monoclinic Ca₂NdNbO₆ (space group Pc, #7) by DFT-HSE06 => formation energy -3.16 eV per atom
orthorhombic Tm₅IrSb₂ (space group Pbam, #55) by r²SCAN+rVV10 => formation energy -1.04 eV per atom
orthorhombic Bi₄O₇ (space group C222₁, #20), no spin by DFT-r2SCAN => formation energy -1.16 eV per atom
chalcopyrite AgGaTe₂ by r²SCAN+rVV10 => formation energy -0.30 eV per atom [measured: formation enthalpy -119.6 kJ/mol (298 K, EMF)]
monoclinic ordered Zn₂Hf₀.₈₇₅Zr₀.₁₂₅O₄ (space group C2/m, #12) by r²SCANh => formation energy -2.52 eV per atom
spinel Y2CdS4 (space group Fd-3m) by DFT-HSE06 => formation energy -1.90 eV per atom
orthorhombic Nb₃GaC (space group Cmcm, #63) by DFT-r2SCAN => formation energy -0.58 eV per atom
beta-As₂Te₃ (space group R3̄m, #166) by r²SCAN+rVV10 => formation energy 0.01 eV per atom [measured: As2Te3 (C2/m): formation enthalpy -9 kcal/mol (298 K)]
Mn2VGe (space group Fm-3m) by DFT-r2SCAN => formation energy -0.25 eV per atom
cubic Ta₃Al₂N (space group P4₁32, #213) by DFT-PBEsol => formation energy -0.70 eV per atom
orthorhombic Sr₃Nb₂O₇ (space group Cmcm, #63) by DFT-r2SCAN => formation energy -3.07 eV per atom
monoclinic Na₂BeB₂O₅ (space group C2/c, #15) by r²SCAN+rVV10 => formation energy -2.59 eV per atom